Calculated properties

| Crystal | Space group | System | Method | Remark | Result |
|---|---|---|---|---|---|
| trigonal Cd₃Zn₅S₄Se₄ | P3m1, #156 | neutral cadmium vacancy (site 2 of 3), 48-atom cell | PBEsol | doubtful: the moment doesn't fit the electron count, so bands are partly filled on this k-mesh | net spin moment of the cell 0.735 μB; largest spin moment on one atom 0.084 μB |
| Ac₂SiBr₂ | - | neutral bromine vacancy in a sheet, 35-atom cell | HSE06 | doubtful | net spin moment of the cell 1 μB |
| MoPO5 | P4/n | N substituting for O (1-fold site), 10% N | rSCAN | - | net spin moment of the cell 1 μB; largest spin moment on one atom 0.372 μB |
| TiRuO3 | P21/m | Cd substituting for Ti, 1 in 8 | TASK | - | net spin moment of the cell 2 μB; largest spin moment on one atom 0.935 μB |
| LaYAl2O6 | Imm2 | neutral Y vacancy, 40-atom cell | PBEsol | doubtful: the moment doesn't fit the electron count, so bands are partly filled on this k-mesh | net spin moment of the cell 2.87 μB; largest spin moment on one atom 0.241 μB |
| monoclinic LuScTa₂O₈ | P2, #3 | zirconium at the tantalum position (site 2 of 2), 1 in 4 | PBEsol | doubtful: the moment doesn't fit the electron count, so bands are partly filled on this k-mesh | net spin moment of the cell 0.838 μB; largest spin moment on one atom 0.096 μB |
| 2H-barium nickel trioxide | - | copper at the nickel position, 1 in 6 | PBEsol+U | - | net spin moment of the cell 1 μB; largest spin moment on one atom 0.486 μB |
| trigonal Hf₃Mn₈Al | P3m1, #156 | neutral antisite aluminum on the manganese sublattice (next to 6 Mn), 36-atom cell | PBEsol | doubtful | net spin moment of the cell 1.054 μB; largest spin moment on one atom 0.550 μB |
| Rb2CrH5 | P4/mmm | Co substituting for Cr, 1 in 4 | LDA | not the ground state | net spin moment of the cell 9 μB; largest spin moment on one atom 3.203 μB |
| monoclinic BaRuCoO₅ | C2/c, #15 | neutral barium vacancy, 32-atom cell | B3LYP | doubtful: the moment doesn't fit the electron count, so bands are partly filled on this k-mesh | net spin moment of the cell 7 μB; largest spin moment on one atom 2.994 μB |
| MnTe2 | Cmcm | neutral Mn-on-Te antisite, 24-atom cell | HSE03 | - | net spin moment of the cell 4.099 μB; largest spin moment on one atom 4.408 μB |
| orthorhombic InNbO₄ (indium orthoniobate) | Pnc2, #30 | zinc at the indium position, 1 in 4 | PBEsol | doubtful: the moment doesn't fit the electron count, so bands are partly filled on this k-mesh | net spin moment of the cell 0.875 μB; largest spin moment on one atom 0.121 μB |
| BaLa2S4 | I-42d | Rb substituting for Ba, 1 in 4 | WC | doubtful | net spin moment of the cell 0.385 μB; largest spin moment on one atom 0.036 μB |
| monoclinic Hg₂Zn₂S₃Se | Cm, #8 | bismuth at the selenium position, 1 in 4 | optPBE-vdW | doubtful | net spin moment of the cell 0.185 μB; largest spin moment on one atom 0.047 μB |
| monoclinic Fe₂P₂O₇ (iron(II) diphosphate) | P2₁/c, #14 | neutral oxygen vacancy (site 1 of 4), 44-atom cell | r2SCAN+rVV10 | - | net spin moment of the cell 32 μB; largest spin moment on one atom 3.580 μB |
| MgSc2SnO6 | R3 | Ag substituting for Mg, 1 in 4 | PBEsol+SOC | - | net spin moment of the cell 0.993 μB; largest spin moment on one atom 0.407 μB; largest orbital moment on one atom, in size 0.109 μB |
| monoclinic MoOCl₃ (molybdenum trichloride oxide) | C2, #5 | nitrogen at the oxygen position, 1 in 6 | r2SCAN+rVV10 | - | net spin moment of the cell 5 μB |
| VSe | Cmcm | Mo substituting for V, 1 in 16 | PBEsol | - | net spin moment of the cell 1 μB; largest spin moment on one atom 2.083 μB |
| In₂Ga₄Te₅Se | - | antimony at the tellurium position (site 3 of 5) in a sheet, 1 in 15 | LDA | doubtful | net spin moment of the cell 0.475 μB; largest spin moment on one atom 0.171 μB |
| Al2CS | P-4m2 | Hg substituting for Al, 1 in 16 | PBEsol | doubtful | net spin moment of the cell 0.329 μB; largest spin moment on one atom 0.040 μB |
| monoclinic Cr₅Te₆Se₂ | C2/m, #12 | vanadium at the chromium position (next to 1 Cr, 1 Se and 5 Te), 1 in 10 | HISS | - | net spin moment of the cell 27.82 μB; largest spin moment on one atom 3.517 μB |
| orthorhombic Cs₂Mn₃Te₄ | Ibam, #72 | neutral manganese vacancy (site 2 of 2), 36-atom cell | r²SCAN | not the ground state | net spin moment of the cell 53 μB; largest spin moment on one atom 4.538 μB |
| α-dilithium oxide | - | arsenic at the oxygen position, 1 in 16 | PBEsol | - | net spin moment of the cell 1 μB; largest spin moment on one atom 0.335 μB |
| trigonal GaBPSb | P3m1, #156 | neutral antimony vacancy, 36-atom cell | r2SCAN+rVV10 | - | net spin moment of the cell 1 μB; largest spin moment on one atom 0.148 μB |
| α-PbO2-type SnO2 | Pbcn | Mn substituting for Sn, 25% Mn | r2SCAN+rVV10 | - | net spin moment of the cell 3 μB; largest spin moment on one atom 2.814 μB |
| trigonal GaAl₅As₄Sb₂ | P3m1, #156 | neutral antimony vacancy (site 1 of 2), 48-atom cell | SCAN+rVV10 | doubtful | net spin moment of the cell 1 μB; largest spin moment on one atom 0.079 μB |
| orthorhombic Sc₅AlN₆ | Pmmm, #47 | neutral scandium vacancy (site 3 of 3), 48-atom cell | PBEsol | doubtful | net spin moment of the cell 0.948 μB |
| monoclinic Mn₂SCl₂ | C2/m, #12 | neutral antisite sulfur on the chlorine sublattice, 30-atom cell | optB88-vdW | - | net spin moment of the cell 1 μB; largest spin moment on one atom 4.455 μB |
| triclinic SrV₂P₄O₁₄ | P1̄, #2 | antimony at the phosphorus position (site 1 of 2), 1 in 8 | r²SCAN | - | net spin moment of the cell 8 μB; largest spin moment on one atom 1.861 μB |
| trigonal Cd₅HgSe₆ | P31m, #157 | gold at the cadmium position (site 2 of 2), 1 in 15 | HSE12 | doubtful | net spin moment of the cell 1 μB |
| tetragonal Ta₅Mo₄Fe | P4/mmm, #123 | neutral tantalum vacancy (site 1 of 3), 40-atom cell | SOGGA11 | doubtful | net spin moment of the cell 1.715 μB |
| β-CuCNS | R3m | Hf substituting for Cu, 1 in 8 | r²SCAN | - | net spin moment of the cell 3.002 μB |